First-principles data

With r2SCAN on r2SCAN+rVV10 geometries, we obtain for an unsupported (001) nanosheet comprising 8 cationic layers of orthorhombic Pca21-ZrO2 (polar axis: c, cell area: 27 Å², H2O uptake: 2 per face per cell, face labels: as-cut polarization) (remark: not checked against measurements; the film left that phase as it relaxed, and what it became depends on the search; sensitive to the arrangement of H) a vacuum level step across the film (positive-polarization side minus negative-polarization side) of -0.67 eV.